Crystal & System & Functional & Remark & ¹⁷O C_Q [MHz] \\
\hline
low-density non-crystalline InGaZnO$_{4}$ (mass density 4.75 g/cm³) & O atom (bonded to 1 In, 1 Ga and 1 Zn; 3.14 Å from the defect) at interstitial H (charge -1; as H on metal; nearest metals Zn at 1.7 Å, In at 2.2 Å, In at 2.2 Å, Ga at 2.9 Å and In at 3.3 Å) & HSE06 on r2SCAN geometries & such values missed their lab check; a learned potential made the glass; usually not the lowest form at this charge; includes a lasting rearrangement of the glass & 4.59 \\